Relaxed structures from a DFT study of a C dangling bond (backed by three Si, a C adatom over a second-layer C) near the interface of SiO2 on the polar faces of 4H-SiC

They can include metastable forms and reference structures, such as a clean host or a free molecule. Learned potentials proposed many of the starting structures, and made any amorphous part.

A reaction's end (C91H9O64Si120, net moment 1 μB), relaxed in HSE06:
284
Lattice="11.0972 0 0 -0.4268 11.089 0 -0.8096 0.6209 25.9901" pbc="T T T"
C 4.057 4.634 0.509
C 3.166 7.625 0.635
C 7.963 1.048 0.743
C 4.934 1.634 0.657
C 0.968 5.3 0.732
C 6.153 6.863 0.71
C 8.271 9.032 0.711
C 10.849 0.115 0.777
C 1.885 2.382 0.771
C 10.013 3.052 0.802
C 7.031 3.891 0.788
C 9.183 6.068 0.813
C 0.18 8.29 0.814
C 5.304 9.817 0.791
C 2.316 10.562 0.77
Si 3.627 2.898 1.241
Si 2.75 5.852 1.179
Si 5.734 5.13 1.3
Si 4.874 8.086 1.339
Si 7.033 10.328 1.282
Si 1.458 0.663 1.39
Si 6.596 2.177 1.361
Si 0.605 3.58 1.397
Si 8.736 4.32 1.401
Si -0.228 6.585 1.445
Si 7.852 7.322 1.355
Si 1.893 8.819 1.351
Si 9.979 9.501 1.386
Si 4.034 11.044 1.37
Si 9.632 1.366 1.51
C 2.75 5.843 3.131
C 6.594 2.153 3.244
C 3.62 2.899 3.168
C 5.727 5.112 3.2
C 7.875 7.319 3.238
C 4.877 8.072 3.222
C 1.905 8.805 3.236
C 7.034 10.314 3.2
C 4.035 11.037 3.246
C 1.467 0.669 3.267
C 9.601 1.39 3.342
C 0.618 3.609 3.272
C 8.735 4.358 3.272
C -0.223 6.571 3.296
C 9.998 9.522 3.265
Si 5.309 3.388 3.847
Si 2.34 4.125 3.827
Si 4.448 6.34 3.827
Si 6.592 8.572 3.838
Si 6.171 0.431 3.866
Si 3.185 1.179 3.857
Si 0.21 1.897 3.928
Si 8.298 2.635 3.898
Si 10.444 4.844 3.9
Si 7.437 5.595 3.859
Si 1.495 7.072 3.855
Si 9.58 7.804 3.891
Si 3.606 9.308 3.867
Si 0.618 10.026 3.881
Si 8.726 10.753 3.906
C 5.313 3.382 5.744
C 2.34 4.124 5.738
C 4.455 6.341 5.73
C 1.491 7.073 5.748
C 6.593 8.566 5.737
C 6.171 0.422 5.756
C 3.185 1.173 5.755
C 0.201 1.898 5.8
C 8.297 2.635 5.778
C 10.441 4.849 5.777
C 7.442 5.596 5.75
C 9.584 7.807 5.771
C 3.607 9.305 5.758
C 0.623 10.029 5.77
C 8.726 10.759 5.785
Si 1.484 0.667 6.397
Si 9.581 1.402 6.396
Si 6.586 2.143 6.384
Si 3.614 2.891 6.382
Si 0.635 3.627 6.39
Si 8.727 4.363 6.382
Si 5.732 5.109 6.365
Si 2.761 5.844 6.378
Si -0.22 6.578 6.375
Si 7.867 7.326 6.367
Si 4.885 8.068 6.365
Si 1.907 8.798 6.385
Si 10.013 9.532 6.394
Si 7.015 10.281 6.392
Si 4.038 11.029 6.387
C 7.868 7.332 8.245
C 1.484 0.668 8.28
C 9.582 1.403 8.272
C 6.586 2.138 8.269
C 3.616 2.883 8.275
C 0.636 3.626 8.273
C 8.73 4.362 8.26
C 5.731 5.108 8.251
C 2.757 5.843 8.27
C -0.219 6.58 8.253
C 4.886 8.068 8.254
C 1.906 8.797 8.273
C 10.017 9.536 8.273
C 7.015 10.286 8.277
C 4.038 11.026 8.281
Si 7.875 0.923 8.914
Si 4.889 1.656 8.94
Si 1.914 2.396 8.912
Si 10.024 3.125 8.888
Si 7.007 3.864 8.866
Si 4.029 4.607 8.902
Si 1.052 5.349 8.907
Si 9.16 6.103 8.852
Si 6.161 6.836 8.877
Si 3.189 7.567 8.904
Si 0.198 8.297 8.899
Si 8.3 9.056 8.886
Si 5.311 9.787 8.911
Si 2.336 10.523 8.907
Si -0.656 11.266 8.897
C 6.999 3.861 10.732
C 9.155 6.11 10.714
C 7.883 0.929 10.815
C 1.919 2.397 10.804
C 10.025 3.125 10.774
C 4.023 4.606 10.795
C 1.051 5.342 10.807
C 6.158 6.839 10.763
C 3.193 7.568 10.804
C 0.195 8.284 10.79
C 8.301 9.066 10.768
C 5.312 9.788 10.811
C 2.337 10.52 10.791
C -0.654 11.269 10.778
C 4.895 1.654 10.871
Si 8.712 4.379 11.268
Si 7.874 7.334 11.347
Si 1.483 0.669 11.393
Si 9.599 1.408 11.434
Si 0.631 3.612 11.434
Si 5.739 5.102 11.358
Si 2.759 5.845 11.433
Si -0.254 6.549 11.412
Si 4.896 8.067 11.446
Si 1.901 8.797 11.408
Si 10.02 9.539 11.379
Si 7.021 10.29 11.421
Si 6.623 2.166 11.471
Si 3.607 2.899 11.487
Si 4.029 10.999 11.473
C 8.677 4.41 13.064
C 1.494 0.663 13.246
C 5.749 5.106 13.211
C 7.876 7.341 13.209
C 10.027 9.533 13.249
C 0.631 3.593 13.336
C 2.767 5.862 13.328
C -0.279 6.502 13.328
C 1.884 8.791 13.278
C 7.02 10.3 13.306
C 9.621 1.401 13.358
C 6.659 2.178 13.417
C 3.607 2.915 13.442
C 4.908 8.067 13.382
C 4.028 10.98 13.391
Si 7.453 5.616 13.752
Si 9.583 7.797 13.821
Si 3.173 1.144 13.947
Si 8.452 2.781 13.94
Si 10.313 4.711 13.892
Si 4.511 6.315 13.898
Si 1.425 7.073 13.889
Si 6.644 8.565 13.925
Si 0.628 10.036 13.867
Si 8.744 10.754 13.894
Si 6.172 0.434 13.966
Si 0.245 1.858 13.966
Si 5.366 3.425 13.953
Si 2.278 4.188 14.013
Si 3.554 9.22 14.023
C 9.484 3.705 15.29
H 1.288 7.152 15.337
O 7.366 5.556 15.398
O 4.705 6.173 15.522
O 9.475 7.901 15.456
O 0.679 10.195 15.511
O 8.753 10.507 15.53
O 6.059 0.419 15.581
O 2.962 1.014 15.575
O 0.439 1.631 15.624
O 5.499 3.636 15.575
O 2.009 4.481 15.626
O 6.965 8.599 15.556
O 3.328 8.941 15.639
H 8.037 5.946 15.961
Si 8.461 9.01 16.101
Si 1.539 0.527 16.198
H 9.51 3.748 16.37
Si 5.253 4.966 16.479
Si 6.201 0.74 17.143
H 10.369 1.724 17.086
Si 2.444 5.129 17.061
O 2.434 6.748 17.078
Si 3.075 8.238 17.097
O 7.435 1.761 17.323
O 3.926 4.588 17.366
O 4.871 1.459 17.732
O 6.243 5.33 17.706
O 8.722 8.929 17.667
O 4.53 8.181 17.784
O 1.22 11.483 17.799
O 6.048 10.404 17.872
O 9.998 1.538 17.956
O 2.084 9.094 18.052
O 1.538 4.582 18.289
Si 8.582 2.142 18.39
O 8.678 3.765 18.521
Si 5.557 9.066 18.644
O 8.901 6.462 18.686
Si 8.369 7.98 18.924
Si 1.476 10.315 18.923
Si 4.54 2.215 19.131
O 6.765 8.08 19.057
O 2.98 2.597 19.27
Si 5.832 5.042 19.276
O 5.466 3.48 19.417
Si 8.65 5.065 19.491
Si 1.884 3.717 19.624
O 0.065 10.014 19.641
O 8.153 1.443 19.782
H 4.78 5.919 19.784
O 4.835 9.543 19.991
O 0.515 3.031 20.153
O 7.186 5.228 20.155
O 9.059 8.577 20.239
O 2.498 10.662 20.151
O 4.955 1.156 20.269
O 9.756 4.853 20.642
Si 4.046 10.765 20.664
Si 10.091 9.679 20.801
O 2.431 4.658 20.857
Si 8.672 1.153 21.277
Si -0.522 3.601 21.269
O 9.239 10.96 21.299
O 9.55 2.448 21.716
O 1.057 6.693 21.757
O -0.24 9.005 22.059
O 7.353 0.933 22.211
Si 1.655 5.239 22.161
O 4.514 10.687 22.215
O 0.41 4.214 22.465
Si 0.199 7.63 22.758
Si 5.622 11.528 23.063
O 9.978 6.788 23.221
O 2.533 5.483 23.5
O 5.224 1.568 23.842
O 1.15 7.92 24.042
O 8.834 4.462 24.127
O 4.125 3.7 24.243
O 9.755 2.034 24.335
O 5.07 5.998 24.321
O 3.933 8.19 24.285
O 6.675 8.247 24.303
O 2.377 10.119 24.35
O 6.161 10.649 24.295
O 2.628 1.585 24.383
O 8.708 10.381 24.357
O -0.003 11.253 24.352
Si 9.594 5.877 24.49
Si 3.676 5.173 24.61
Si 4.082 2.204 24.762
Si 5.314 7.517 24.834
Si 2.438 8.565 24.775
Si 7.311 9.677 24.847
Si 1.497 11.326 24.919
Si 9.629 11.632 24.906
Si 8.796 3.123 25.069
O -0.097 5.669 25.311
O 7.447 2.144 25.358
O 8.556 6.763 25.372
H 0.993 3.012 25.667
H 6.253 4.499 25.684
H -0.65 8.865 25.71
H 4.467 10.449 25.689
